Simulation summary

Th2YN3 (P-3m1, no. 164) by r2SCAN meta-GGA → net magnetic moment 0.00 μB/atom
BiPb4Nb3Te2 (P4/mmm, no. 123) by r2SCAN+rVV10 → net magnetic moment 0.00 μB/atom
BeZr2BC2 (R-3m, no. 166) by r2SCAN meta-GGA → net magnetic moment 0.00 μB/atom
V4TiB6 (Cmmm, no. 65) by r2SCAN meta-GGA → net magnetic moment 0.00 μB/atom
Na2SeO4 (Cmcm, no. 63) by HSE06 hybrid DFT → net magnetic moment 0.00 μB/atom
Ga6Pt3Sr (P2_1/m, no. 11) by r2SCAN meta-GGA → net magnetic moment 0.00 μB/atom
Ga7AsN8 (Cm, no. 8) by r2SCAN+rVV10 → net magnetic moment 0.00 μB/atom
SnSrN2 (P2_12_12_1, no. 19) by r2SCAN meta-GGA → net magnetic moment 0.00 μB/atom
InTeO3F (P2_1/c, no. 14) by r2SCAN meta-GGA → net magnetic moment 0.00 μB/atom
Fe3GaGeTe3 (R3m) by r2SCAN meta-GGA (remark: the magnetic order is undecided) → net magnetic moment 0.88 μB/atom
PrLaTe2 (R-3m, no. 166) by r2SCAN+rVV10 (remark: 4f moments left out) → net magnetic moment 0.00 μB/atom
Cs6O (Fd-3m, no. 227) by r2SCAN meta-GGA (remark: the magnetic order is undecided) → net magnetic moment 0.10 μB/atom
CdMg3Sb8 (C222, no. 21) by r2SCAN+rVV10 → net magnetic moment 0.00 μB/atom
Ga3P2Se (P-3m1, no. 164) by r2SCAN+rVV10 → net magnetic moment 0.00 μB/atom
SnCu2SiS4 (P3_1, no. 144) by HSE06 hybrid DFT → net magnetic moment 0.00 μB/atom
Ca3La7Ce3N13 (R3) by r2SCAN meta-GGA → net magnetic moment 0.00 μB/atom
BiSnTe4 (P-3m1) by r2SCAN meta-GGA → net magnetic moment 0.00 μB/atom
Hf4AsN4Br2 (R3m, no. 160) by r2SCAN+D4 → net magnetic moment 0.00 μB/atom
Al3In4Si3O12Br (P-43n, no. 218) by r2SCAN+rVV10 → net magnetic moment 0.00 μB/atom
HfPtBi (F-43m) by r2SCAN+rVV10 → net magnetic moment 0.00 μB/atom
Zr2NbBeB5 (P3m1) by r2SCAN meta-GGA → net magnetic moment 0.00 μB/atom
Ti2NiO5 (C2/c, no. 15) by r2SCAN meta-GGA → net magnetic moment 0.00 μB/atom
Ti3N7 (I4/mmm) by r2SCAN meta-GGA → net magnetic moment 0.00 μB/atom
MgScCN3 (R3m, no. 160) by r2SCAN meta-GGA → net magnetic moment 0.00 μB/atom